Computed values

Be3In2Si6O18 (P6/mcc); DFT-r2SCAN; modulus of elasticity in shear 67 GPa; modulus of elasticity in tension 179 GPa
TaCoNi2 (I4/mmm); DFT-r2SCAN; largest site-resolved magnetic moment 1.28 Bohr magnetons; saturation magnetic polarisation Js 0.00 T; unsigned degree of spin polarisation at EF 0.00 %; magnetic energy difference ΔE = E_other − EFM (lowest-energy other order) -35 meV per magnetic atom
Sn (P43212); r2SCAN+rVV10; Wulff-averaged surface energy 0.65 J m⁻²; particle flatness (Wulff model) 1.16; elongation ratio of the Wulff shape 1; particle sphericity from the Wulff construction 0.93; formation energy ΔEf for a 5 nm crystallite 0.219 eV atom⁻¹ [observed: Sn (I41/amd): mean surface energy 0.685 J/m² (solid-vapour, at the melting point)]
Eu2Co17 (R-3m); DFT-r2SCAN; V/N 12.8 Å³ per atom
(113) SnGe3 surface (P-4m2, tetragonal); DFT-r2SCAN; surface formation energy 0.88 J m⁻²
Ti6Sn2N (Fm-3m, cubic); DFT-r2SCAN; modulus of elasticity in shear 39 GPa; modulus of elasticity in tension 106 GPa
PtTlBi (F-43m, cubic); r2SCAN+rVV10; formation energy -0.12 eV atom⁻¹
FeVSi22O48 (P1); DFT-r2SCAN (remark: the magnetic order is undecided); net spin moment 0.07 μB/atom
Ti3AlC4 (Pm-3m, cubic); DFT-r2SCAN; formation energy -0.55 eV atom⁻¹
HfSn3O8 (Pmmm, orthorhombic); the study of doping limits (r2SCAN, against HSE06's band edges); E_pin(p-type) − E_VBM 0.59 eV; depth of the n-type pinning level below the bottom of the conduction band -1.61 eV
NaRh5P3 (P4/nmm, tetragonal), compare: mixture; DFT (LDA); volume V calculated within the local density approximation (LDA) 14.56 Å³ per atom; LDA formation energy -0.765 eV atom⁻¹
Mg6SbAsN2 (Pmma); DFT-HSE06; theoretical minimum direct band gap 1.78 eV
CsNi4Sc16Ge4Te16 (P-6m2); r2SCAN+rVV10; Wulff-averaged surface energy 0.34 J m⁻²; relative area of the most exposed facet family in the Wulff construction 75 %; particle flatness (Wulff model) 5.18; elongation ratio of the Wulff shape 1; particle sphericity from the Wulff construction 0.59; formation energy ΔEf for a 5 nm crystallite -1.135 eV atom⁻¹
Ca4YNi8Si2 (I4_1/a, tetragonal); DFT-r2SCAN; K0 107 GPa
(11-23) LaB2C surface (R-3m, rhombohedral); DFT-r2SCAN; electron work function 2.66 eV
Mo4AgB4Sb (C2221), (010) surface; RPBE; ΔE_H (RPBE) 0.52 eV